DFT (r2SCAN) predicts that GaZn8Cu6 (space group R-3) has a field gradient Vzz (Cu) of -1.41 ×10²¹ V/m², a field gradient's asymmetry (Cu) of 0.22, a quadrupole coupling size (Cu) of 7.49 MHz, a highest NQR line (Cu) of 3.78 MHz, a field gradient Vzz (Ga) of 12.8 ×10²¹ V/m² and a field gradient's asymmetry (Ga) of 0.00.
DFT (r2SCAN) gives KH3FPO4 (space group P21/c) a bulk over shear modulus of 2.30, a longitudinal sound speed of 4.00 km/s, a transverse sound speed of 2.10 km/s, a mean sound speed of 2.35 km/s, a Debye temperature of 307 K and a minimum lattice thermal conductivity of 0.88 W/(m K).
DFT (r2SCAN) predicts that PdRh2Mo (space group Pmmn) has a unscreened plasma energy of free electrons of 3.95 eV, a least unscreened plasma energy over polarisations of 3.08 eV, a lowest plasmon of 9.72 eV, a sunlight absorbed by an opaque piece of 33 %, a daylight through a 10 nm film of 7 % and a width of hyperbolic range of 0.00 eV.
DFT (r2SCAN) predicts that AlCrTiC (space group P-3m1) has a formation energy of -0.43 eV per atom.
DFT (r2SCAN) gives CdNi4Nd (space group F-43m) a shear modulus of 57.5 GPa, a Young's modulus of 151 GPa, a Poisson ratio of 0.31, a density of 9.26 g/cm³, a hydrostatic bulk modulus of 136 GPa and a universal anisotropy index of 0.11.
DFT (r2SCAN) gives Be4BaLi2O6 (space group P4/ncc) an electron effective mass of 1.60 electron masses.
DFT (r2SCAN) predicts that MoTi7N8 (space group Fm-3m) has a field gradient Vzz (Mo) of 0.00 ×10²¹ V/m².
DFT (r2SCAN) predicts that Mo2AgTl3O8 (space group P-3m1) has a formation energy of -1.59 eV per atom.
r2SCAN+U gives CoV2O10P2 (space group P21/c) a bulk over shear modulus of 1.63, a longitudinal sound speed of 6.80 km/s, a transverse sound speed of 3.95 km/s, a mean sound speed of 4.38 km/s, a Debye temperature of 581 K and a minimum lattice thermal conductivity of 1.6 W/(m K).
DFT (r2SCAN) gives Ga7In6 (space group R-3m) an electrons per atom (filled shells, In 5s) of 1.3, a band centre from the Fermi level (filled shells, In 5s) of -4.25 eV, an electrons per atom (filled shells, In 5p) of 1.6, a band centre from the Fermi level (filled shells, In 5p) of -3.90 eV, an electrons per atom (filled shells, Ga 4s) of 1.3 and a band centre from the Fermi level (filled shells, Ga 4s) of -5.22 eV.
r2SCAN+U predicts that FePaAsO5 (space group C2/c) has a volume of 16.0 Å³ per atom.
DFT (r2SCAN) predicts that Hf6NS (space group R-3) has a plasma frequency of 2.37 eV, a rms Fermi velocity of 3.36 ×10⁵ m/s, a resistivity times mean free path of 30.3 ×10⁻¹⁶ Ω m², a lowest plasma frequency of 2.11 eV, a highest plasma frequency of 2.49 eV and a resistivity times mean free path along best axis of 27.6 ×10⁻¹⁶ Ω m².